First-principles data

crystal, case, theory, remark, result
(101)-oriented alpha-cristobalite SiO₂ with a silanol number of 4.9 OH/nm2 (all single silanols), "reaction O-AlEt2* + N2O → O-AlEt(OEt)* + N2 (oxidant's insertion; following O-H* + AlEt3 → O-AlEt2* + C2H6; the grafted Al is bonded to one O and one OH of the surface), simulation cell of area 1.63 nm²", transition-state theory on HSE06-D3(BJ)//r²SCAN+rVV10, not checked against measurements, "decadic logarithm of the rate of passage over the barrier (s⁻¹ per empty site) starting from gas at 1 Torr and 100 °C -18.7; decadic logarithm of the rate of passage over the barrier (s⁻¹ per empty site) starting from gas at 1 Torr and 200 °C -14.2; decadic logarithm of the rate of passage over the barrier (s⁻¹ per empty site) starting from gas at 1 Torr and 300 °C -11.3; decadic logarithm of the rate of passage over the barrier (s⁻¹ per empty site) starting from gas at 1 Torr and 400 °C -9.2; log10 surface reaction rate constant (s⁻¹, from the adsorbed state, 100 °C) -11.7; log10 surface reaction rate constant (s⁻¹, from the adsorbed state, 200 °C) -6.6"
N out-diffusion at the Mo/Si-terminated (110) face of tetragonal MoSi₂, "adsorbate density 9.3 N nm⁻² (5/cell), subsurface-to-surface path of the weakest-bound atom between its lowest-energy sites, initial depth up to 2.15 Å, remaining adsorbates on the surface", rev-vdW-DF2 + harmonic transition-state theory, "not checked against measurements; the layer reconstructs the surface, and other reconstructions may be lower; a whole plane shifted sideways, so it may depend on the slab's size", log10 k (k in s⁻¹) at 200 °C -5.7; log10 k (k in s⁻¹) at 300 °C -2.4; log10 k (k in s⁻¹) at 400 °C -0.1